Computed values

We ran DD-r2SCAN on a vacancy of Al in wurtzite AlN (space group P63mc) (net spin 3 μB at charge 0 and 2 μB at charge -1) and found that its configuration-coordinate difference ΔQ between the q = 0 and q = -1 equilibrium geometries is 1.19 amu^½ Å and its largest shift in atomic position between the relaxed 0 and -1 charge states is 0.11 Å. When an O vacancy near the interface of HfO2/SiO2 on the (110) surface of Si (in a-SiO2, 2.5 Å from the Si(110)/SiO2 interface (top Si face, interface 1), site bonded to 2 Si) is calculated with HSE06 hybrid DFT (remark: one site in one model; one charge is only metastable; not converged with the cell's size; this method missed its lab check; includes rebonding), the configuration-coordinate difference ΔQ between the +2 and +1 charge states is 19.8 amu^½ Å. When interstitial Ga (Ga_i) in indium gallium zinc oxide (space group P2/m) (no cation disorder, net spin moment 1 μB in charge state +2 and 0 μB in charge state +1, charge state +1 being a metastable configuration) is calculated with r2SCAN meta-GGA (remark: one charge is never the lowest (negative U); the same atoms are lower as another defect), the configuration-coordinate difference ΔQ between the q = +2 and q = +1 equilibrium geometries is 1.53 amu^½ Å and the largest shift in atomic position between the relaxed +2 and +1 charge states is 0.11 Å. When a B interstitial defect (B_i) in elemental silicon (μ_tot(q = +1) = 0 μB, μ_tot(q = 0) = 1 μB) is calculated with r2SCAN meta-GGA (remark: one charge is never the lowest (negative U)), the configuration-coordinate difference ΔQ between the q = +1 and q = 0 equilibrium geometries is 4.77 amu^½ Å and the largest shift in atomic position between the relaxed +1 and 0 charge states is 0.58 Å. We ran HSE06 hybrid DFT on an N vacancy close to the Si3N4/Al0.25Ga0.75N interface for the two polar orientations of Al0.25Ga0.75N (d = 0.8 Å from interface 2 into Al0.25Ga0.75N, (000-1) N-face of Al0.25Ga0.75N abutting Si3N4, NN: 3 Ga + 1 Si) (remark: one site in one model; this method missed its lab check; includes rebonding) and found that its configuration-coordinate difference ΔQ between the +3 and +1 charge states is 6.8 amu^½ Å. When substitutional Re on the Si site (ReSi) in β-trisilicon tetranitride (μ_tot(q = -3) = 0 μB, μ_tot(q = -4) = 1 μB) is calculated with HISS (remark: one charge is never the lowest (negative U); an unsure charge correction), the configuration-coordinate difference ΔQ between the q = -3 and q = -4 equilibrium geometries is 3.44 amu^½ Å and the largest shift in atomic position between the relaxed -3 and -4 charge states is 0.51 Å. We ran HSE06 hybrid DFT on substitutional Pd on the Si site (PdSi) in alpha-quartz silicon dioxide (space group P3221) (μ_tot(q = -2) = 0 μB, μ_tot(q = -3) = 1 μB) (remark: an unsure charge correction; a lower state was found) and found that its configuration-coordinate difference ΔQ between the q = -2 and q = -3 equilibrium geometries is 11.83 amu^½ Å and its largest shift in atomic position between the relaxed -2 and -3 charge states is 1.20 Å. We ran HSE06 hybrid DFT on a vacancy of Ga in wurtzite GaN (space group P63mc) (net spin 1 μB at charge -2 and 0 μB at charge -3) and found that its configuration-coordinate difference ΔQ between the q = -2 and q = -3 equilibrium geometries is 1.63 amu^½ Å and its largest shift in atomic position between the relaxed -2 and -3 charge states is 0.10 Å. We ran HSE06 hybrid DFT on a Rh interstitial defect (Rh_i) in 4H-carborundum (μ_tot(q = 0) = 1 μB, μ_tot(q = -1) = 0 μB) and found that its configuration-coordinate difference ΔQ between the q = 0 and q = -1 equilibrium geometries is 3.80 amu^½ Å and its largest shift in atomic position between the relaxed 0 and -1 charge states is 0.37 Å. When interstitial F next to interstitial H in monoclinic HfO2 (space group P21/c) (net spin 1 μB at charge -1 and 0 μB at charge -2, in a metastable form at charge -2) is calculated with r2SCAN meta-GGA (remark: one charge is never the lowest (negative U); the pair isn't bound at some charges; one charge would lose its carrier to a band), the configuration-coordinate difference ΔQ between the q = -1 and q = -2 equilibrium geometries is 1.70 amu^½ Å and the largest shift in atomic position between the relaxed -1 and -2 charge states is 0.12 Å. When substitutional Ni on the Ga site (NiGa) in gallium(III) arsenide (μ_tot(q = -1) = 2 μB, μ_tot(q = -2) = 1 μB) is calculated with r2SCAN meta-GGA (remark: one charge would lose its carrier to a band), the configuration-coordinate difference ΔQ between the q = -1 and q = -2 equilibrium geometries is 2.30 amu^½ Å and the largest shift in atomic position between the relaxed -1 and -2 charge states is 0.11 Å. We ran HSE06 hybrid DFT on substitutional S on the O site (SO) in corundum (aluminium oxide) (μ_tot(q = +1) = 1 μB, μ_tot(q = 0) = 0 μB) (remark: one charge is never the lowest (negative U)) and found that its configuration-coordinate difference ΔQ between the q = +1 and q = 0 equilibrium geometries is 1.29 amu^½ Å and its largest shift in atomic position between the relaxed +1 and 0 charge states is 0.14 Å. We ran HISS on substitutional Ru on the Zr site (RuZr) in monoclinic zirconium oxide (net magnetization 1 μB (q = -3), 0 μB (q = -4), metastable geometry for q = -3) (remark: one charge is never the lowest (negative U)) and found that its configuration-coordinate difference ΔQ between the q = -3 and q = -4 equilibrium geometries is 7.88 amu^½ Å and its largest shift in atomic position between the relaxed -3 and -4 charge states is 0.96 Å. We ran DD-r2SCAN on Co on Ge's site in diamond-cubic Ge (space group Fd-3m) (net spin 0 μB at charge +1 and 1 μB at charge 0) (remark: may be a broken-symmetry spin state; one charge would lose its carrier to a band; this level is far from its measurements) and found that its configuration-coordinate difference ΔQ between the q = +1 and q = 0 equilibrium geometries is 0.71 amu^½ Å and its largest shift in atomic position between the relaxed +1 and 0 charge states is 0.02 Å. When an interstitial H defect in the near-interface region of a SiO2/4H-SiC(1-100) stack (5.6 Å from interface 2 in a-SiO2, bonded to 1 O for q = +1 and to 1 Si for q = -1) is calculated with HSE06 hybrid DFT (remark: one site in one model; this method missed its lab check; includes rebonding), the configuration-coordinate difference ΔQ between the +1 and -1 charge states is 5.0 amu^½ Å. We ran DD-r2SCAN on interstitial H in zinc-blende SiGe (space group F-43m) (an ordered alloy, net spin 1 μB at charge 0 and 0 μB at charge -1) (remark: one charge is never the lowest (negative U)) and found that its configuration-coordinate difference ΔQ between the q = 0 and q = -1 equilibrium geometries is 1.70 amu^½ Å and its largest shift in atomic position between the relaxed 0 and -1 charge states is 0.15 Å. When missing O atom near the interface of a SiO2 film on Si(111) (a-SiO2 side, 5.6 Å from interface 2, site with 2 Si nearest neighbors) is calculated with HSE06 hybrid DFT (remark: one site in one model; one charge is only metastable; this method missed its lab check; includes rebonding), the configuration-coordinate difference ΔQ between the +1 and 0 charge states is 13.4 amu^½ Å. We ran HSE06 hybrid DFT on a H interstitial defect (H_i) in hexagonal lanthanum(III) oxide (net magnetization 1 μB (q = 0), 0 μB (q = -1), metastable geometry for q = 0) (remark: one charge is never the lowest (negative U)) and found that its configuration-coordinate difference ΔQ between the q = 0 and q = -1 equilibrium geometries is 3.40 amu^½ Å and its largest shift in atomic position between the relaxed 0 and -1 charge states is 0.09 Å.